With linear response in PBEsol, we obtain for NdMg in Pm-3m an electron-phonon coupling λ of 0.45.
Calculations on TaNiOs2 in P4/mmm, No. 123 with r2SCAN yield a density of 18.39 g/cm³, a cohesive energy of 7.44 eV/atom and a states at Fermi level of 0.71 per eV per atom.
With r2SCAN, we obtain for La2RuOsGe2 in P-4m2, No. 115 a density of 8.87 g/cm³, an energy above competing phases of 59 meV/atom, a cohesive energy of 5.65 eV/atom and a states at Fermi level of 0.79 per eV per atom.
Calculations on NpGa6 in P4/nbm, No. 125 with PBEsol yield a PBEsol gap of the bands other than f, at the valence in the Hubbard-I limit of 0.0 eV.